Simulation summary

We ran rVV10 on InSbS3 [P3m1] and found that its lowest Γ-point phonon frequency excluding acoustic modes (imaginary reported as negative) is 45.25 cm⁻¹.
When LiScHf2O6 [R3] is calculated with PBEsol, the lowest Γ-point phonon frequency excluding acoustic modes (imaginary reported as negative) is 144.3 cm⁻¹, the mean electronic dielectric constant ε_∞ is 4.479, the orientationally averaged refractive index in the long-wavelength limit is 2.116 and the Δn (n_e − n_o) is -0.048.